DFT results

anatase-type zirconium(IV) oxide [#141] was studied in DFT (PBEsol) (remark: without LO-TO splitting), where its highest zone-center phonon frequency equals 618 cm-1. As measured, ZrO2 (monoclinic, P21/c) has a highest zone-centre phonon of 757 cm⁻¹ (highest Raman-active mode, Raman spectroscopy). rhombohedral PbGe₉ [#160] was studied in r2SCAN meta-GGA (remark: without LO-TO splitting), where its highest zone-center phonon frequency equals 283 cm-1. tetragonal TaVTi₄Ga₂ [#139] ((001) in-plane biaxial strain of -2%) was studied in DFT (PBEsol) (remark: without LO-TO splitting), where its highest zone-center phonon frequency equals 283 cm-1. Within r2SCAN meta-GGA, tetragonal AgZn₂InSe₄ [#121] (remark: without LO-TO splitting) is found to have a highest zone-center phonon frequency of 221 cm-1. orthorhombic In₂Ga₂P₃Sb [#35] was studied in r2SCAN meta-GGA (remark: without LO-TO splitting), where its highest zone-center phonon frequency equals 326 cm-1. Within HSE06 hybrid DFT, orthorhombic CsHO [#36] ((001) in-plane biaxial strain of -1.5%) (remark: without LO-TO splitting) is found to have a highest zone-center phonon frequency of 3730 cm-1. Within BEEF-vdW, trigonal B₄P₃Sb [#156] (uniaxial strain ∥ [11̄00]: +1%, transverse dimensions constant) (remark: doubtful: the smearing may have much effect on the result; without LO-TO splitting) is found to have a highest zone-center phonon frequency of 779 cm-1. Within r2SCAN meta-GGA, orthorhombic magnesium selenate (MgSeO₄) [#31] (remark: without LO-TO splitting) is found to have a highest zone-center phonon frequency of 953 cm-1. tetragonal LaTiAlGe₂ [#119] was studied in PET-OMat-S (machine-learned potential) (remark: without LO-TO splitting), where its highest zone-center phonon frequency equals 289 cm-1. Within DFT (PBEsol), monoclinic CaTlSbBr₂Cl₄ [#5] (+1.5% uniaxial deformation along [001]) (remark: without LO-TO splitting) is found to have a highest zone-center phonon frequency of 238 cm-1. Within DFT (PBEsol), Bi12SnO20 [I23] (-2.4% uniaxial strain along [111]) (remark: without LO-TO splitting) is found to have a highest zone-center phonon frequency of 622 cm-1. Within PET-OMat-S+D3(BJ) (machine-learned potential), tetragonal CsNaHgSe₂ [#119] (remark: without LO-TO splitting) is found to have a highest zone-center phonon frequency of 225 cm-1.